HISS predicts that an O vacancy near the interface of SiO2 on GaN(1-100) (5.4 Å into the amorphous SiO2 from interface 2, at a site bonded to 2 Si) (remark: one site in one model; the same calculation in HSE06 missed its lab check) has an effective correlation energy U for defect charge q = +1 of -0.64 eV. PW6B95-D3(BJ)//ωB97X-D3(BJ) predicts that the gas-phase abstraction pathway from MoBr₄ + H to MoBr₃ + HBr (remark: the same calculation in ωB97M-V missed its lab check on transition metals' reaction enthalpies) has an enthalpy of reaction at 298 K of -76.0 kJ/mol. r2SCAN-D4//ωB97X-D3(BJ) gives gaseous Sn(iPr) (name: isopropyltin) (remark: not checked against measurements) a vertical IE of 6.75 eV, an adiabatic ionization energy of 6.62 eV, an electron affinity at the fixed neutral geometry of 1.06 eV, an adiabatic electron affinity (EA_a) of 1.18 eV and a VDE (anion) of 1.17 eV. CCSD(T)//ωB97X-D3(BJ) gives the gas-phase ion-pair formation e⁻ + GeH2(OMe) → GeH(OMe)⁺ + H⁻ + e⁻ (remark: not checked against measurements) a thermodynamic energy threshold E_thr at 0 K of 9.85 eV.